ordered CdSe₀.₂₅S₀.₇₅ in Pmn2₁, No. 31, Se(Cd), site 4b at 0.24 0.66 0.98
functional: HSE
remark: further charges may be stable
transition level above valence band (+2/+1): 0.32 eV
transition level below conduction band (+2/+1): 1.73 eV
transition level above valence band (+1/0): 0.65 eV
transition level below conduction band (+1/0): 1.39 eV
transition level above valence band (0/-2): 1.94 eV
transition level below conduction band (0/-2): 0.10 eV